Simulation summary

CoGe₂ (Cmce), +1.8% shear strain between [001] and [100] by HSE06 → mean density of states in a window of roughly ±0.4 eV centred on EF 0.262 states/eV per atom, elastic strain energy 0.991 meV/atom, τ 1.271 GPa
Pd₂In (P1̄) by SCAN+rVV10 → mean density of states in a window of roughly ±0.4 eV centred on EF 0.315 states/eV per atom
Sn₅GeSi₃C₃ (P31m) by r2SCAN → mean density of states in a window of roughly ±0.4 eV centred on EF 0.213 states/eV per atom, highest Γ-point phonon frequency of the simulation cell 552.1 1/cm, energy of mixing ΔE_mix (reference states: Ge₂SiC and Sn₂SiC, both in space group P3m1) 66.25 meV/atom
CuC2As3 (Cmcm) by TASK → mean density of states in a window of roughly ±0.4 eV centred on EF 0.310 states/eV per atom
CoNi₂Cu₃Zn₃Al₃ (Cmm2) by r²SCAN+rVV10 → mean density of states in a window of roughly ±0.4 eV centred on EF 0.422 states/eV per atom, energy of mixing ΔE_mix (reference states: NiCuZnAl and CoCuZnAl, both in space group P4mm) 14.69 meV/atom
Au₃Ga₃S₃Te₂Se (P31m) by mTASK → mean density of states in a window of roughly ±0.4 eV centred on EF 0.298 states/eV per atom
CaMgGa₂Al (F222) by HSE06 → mean density of states in a window of roughly ±0.4 eV centred on EF 0.210 states/eV per atom
Ru₂CoNi₂ (C2/m) by HSE06 (remark: doubtful: the cell isn't fully relaxed) → mean density of states in a window of roughly ±0.4 eV centred on EF 0.526 states/eV per atom, spin polarization near the Fermi level -10.83 %, highest Γ-point phonon frequency of the simulation cell 438.5 1/cm, maximum spin magnetic moment on a single atom 2.077 Bohr magnetons